Calculated properties

Ge₆Si (100) surface (space group C2/m, #12), slab thickness 16.3 Å, H-passivated / r2SCAN+rVV10 / electron affinity (EA) 3.78 eV
MnBi₂S₂Te₂ (space group R3m, #160), 2D slab, layer number N = 1 / LDA (remark: doubtful) / electron affinity (EA) 4.55 eV
ordered Ga₀.₅Al₀.₅N (112̄0) surface (space group P3m1, #156), film thickness 9.5 Å / LDA / electron affinity (EA) 3.94 eV
sphalerite-type CdSe (110) surface, film thickness 6.5 Å / PBEsol / electron affinity (EA) 4.15 eV; vs measured: CdSe (hexagonal, P63mc): electron affinity 4.95 eV
TiO₂ (001) surface (space group Pnma, #62), film thickness 13.5 Å / optB88-vdW / electron affinity (EA) 3.95 eV; vs measured: TiO2 (rutile, P42/mnm): electron affinity 4 eV (single crystal, vacuum-reduced n-type, derived using Au work function 4.9 eV, Au Schottky barrier height)
zinc-blende HgSe (110) surface, film thickness 8.7 Å / r2SCAN / electron affinity (EA) 4.71 eV
SnPt₄Se₁₀ (space group C2/m, #12), 2D slab, 2-layer stack / PBE+D3(BJ) / electron affinity (EA) 4.63 eV
wurtzite AgBr (112̄0) surface, film thickness 4.4 Å / LDA / electron affinity (EA) 4.05 eV; vs measured: AgBr (Fm-3m): electron affinity 3.5 eV
α-LiGaO₂ (112̄0) surface, film thickness 8.7 Å / PBEsol / electron affinity (EA) 3.35 eV
ZnSiN2 (space group R3m), (11-20) surface, 7.6 Å film / optB88-vdW / electron affinity (EA) 4.44 eV
lautite (CuAsS) (space group Pnma, #62), (010)-oriented surface, film thickness 3.8 Å / RPBE / electron affinity (EA) 4.60 eV
α-Sn (111) surface (space group Fd3̄m, #227), slab thickness 7.6 Å, H-passivated / PBEsol / electron affinity (EA) 4.38 eV